{"compound": "AlWO4", "space_group": "C2/m", "method": "Boltzmann equation in r2SCAN+U", "r2SCAN+U direction-averaged lattice thermal conductivity κ_L at 300 K [W/m-K]": 32.3}
{"compound": "Mn2F5", "space_group": "P-1, triclinic", "system": "temperature: 300", "method": "Boltzmann equation in r2SCAN+U", "remark": "without scattering by spins", "r2SCAN+U direction-averaged lattice thermal conductivity κ_L at 300 K [W/m-K]": 2.06, "lowest directional κ_L at 300 K (r2SCAN+U, phonon BTE) [W/m-K]": 1.19}
{"compound": "Sm2CoAlO6", "space_group": "P2_1/c, monoclinic", "method": "Boltzmann equation in r2SCAN+U", "r2SCAN+U direction-averaged lattice thermal conductivity κ_L at 300 K [W/m-K]": 7.60, "relative contribution of phonon coherences to the lattice thermal conductivity at 300 K (BTE, r2SCAN+U) [%]": 7, "lowest directional κ_L at 300 K (r2SCAN+U, phonon BTE) [W/m-K]": 7.03, "ratio of maximum to minimum directional lattice thermal conductivity at 300 K from the Boltzmann transport equation with r2SCAN+U": 1.18, "mean fractional phonon linewidth ⟨Γ/ω⟩ at T = 300 K from r²SCAN+U [%]": 1.9}
{"compound": "cubic double perovskite barium magnesium tungstate", "system": "temperature: 300", "method": "Boltzmann equation in r2SCAN+U", "r2SCAN+U direction-averaged lattice thermal conductivity κ_L at 300 K [W/m-K]": 7.50}